{"compound": "CsC8Te", "space_group": "P2_1/c", "method": "r²SCAN+rVV10", "volume [A^3/atom]": 20}
{"compound": "FePt2", "space_group": "I4/mmm", "method": "r2SCAN meta-GGA", "volume [A^3/atom]": 14}
{"compound": "Li2LaScO4", "space_group": "I-42m", "method": "HSE06 hybrid DFT", "volume [A^3/atom]": 12}
{"compound": "ScGa3O6", "space_group": "P-1", "method": "HSE06 hybrid DFT", "volume [A^3/atom]": 11}
{"compound": "Ba6SrCuSn8O24", "space_group": "Amm2", "method": "r²SCANh", "volume [A^3/atom]": 14}
{"compound": "HfTi2O6", "space_group": "Pm", "system": "no spin", "method": "r2SCAN meta-GGA", "volume [A^3/atom]": 11}
{"compound": "CaLa2ZrO6", "space_group": "P2_1/c", "method": "r2SCAN meta-GGA", "volume [A^3/atom]": 15}
{"compound": "PrNiSn2", "space_group": "Cmcm", "method": "r2SCAN meta-GGA", "volume [A^3/atom]": 23}
{"compound": "Na2Cu2MgSi2Se6", "space_group": "C2", "method": "r²SCAN+rVV10", "volume [A^3/atom]": 22}
{"compound": "Zr8RuRh3Cu4Sn8", "space_group": "P-4", "method": "r2SCAN meta-GGA", "volume [A^3/atom]": 21}
{"compound": "Fe3PtB2", "space_group": "P-1", "method": "r2SCAN meta-GGA", "volume [A^3/atom]": 10}
{"compound": "Hf2Ru5Ga2", "space_group": "P3m1", "method": "r2SCAN meta-GGA", "volume [A^3/atom]": 15}
{"compound": "FeNi4Pt4Au2", "space_group": "R-3m", "method": "r2SCAN meta-GGA", "volume [A^3/atom]": 14}
{"compound": "CaMgW2O8", "space_group": "P-4n2", "method": "PBE0", "volume [A^3/atom]": 18}
{"compound": "KThIr3Si3", "space_group": "P4/nmm", "method": "r²SCAN+rVV10", "volume [A^3/atom]": 21}
{"compound": "Ti5CN4", "space_group": "R-3m", "method": "r2SCAN meta-GGA", "volume [A^3/atom]": 10}